1. fluorinated monoclinic HfO2(-111), with 18.3 F per nm², then modified (O replaced by 2 F: 2.3 per nm²), recoil ejection of HfF from the surface, centre-of-mass kick of 11.92 eV on HfF along the outward normal, anchored by 4 Hf-F and 1 Hf-O bonds, Hf 2.01 Å under the highest atom, 1.31 nm² cell, 0 K, one trajectory, fragment defined as the kicked atoms plus attached ligands, excluding any that came off: r²SCAN molecular dynamics height gained by the departing fragment at t = 215.53 fs 3.51 Å